- H interstitial near the amorphous ZrO₂/amorphous Al₂O₃ interface, site in a-ZrO₂ at 3.3 Å from interface no. 1, bound to 1 O in the +1 state and to 2 Zr in the -1 state: HISS (remark: one site in one model; one charge is only metastable; the glass itself may hold the carrier; the same calculation in HSE06 missed its lab check) thermodynamic transition level ε(+1/0) relative to the valence band maximum of amorphous ZrO₂ 6.48 eV
- 4H-silicon carbide (P6₃mc, hexagonal), (Ge_Si + V_C) complex, 4H polytype, charge -1, spin 1/2, on the hexagonal site of C and the hexagonal site of Si, about C1 symmetry, nucleus: Ge with 3 C at 1.99 to 2.02 Å, part of the defect, 2.97 Å from the atom with the most spin: r2SCAN on HSE06 geometries (remark: the isotropic part lacks core polarization) isotropic ⁷³Ge hyperfine constant -64.6 MHz, anisotropic ⁷³Ge hyperfine coupling constant b (A∥ = a + 2b) -4.16 MHz
- CH2CNHCH2 adsorbed on Ru(0001): r2SCAN+rVV10//rev-vdW-DF2 (remark: the same calculation in rev-vdW-DF2 missed its lab check) formation energy relative to CH₄(g), NH₃(g) and H₂(g) 2.48 eV
- Ge–O bond cleavage in Ge(OH)F₂-OGe(OH)₃ (a cluster model of GeO₂) by HF in aqueous solution, extra explicit waters: 3, etchant: 1 M, mechanism: associative: LC-ωPBE-D3(BJ)/SMD//B3LYP-D4 (remark: this method missed its lab check; the change with temperature is unreliable) log10(k_Eyring/s⁻¹) per bond at 80 °C with 1 mol/L etchant 6.6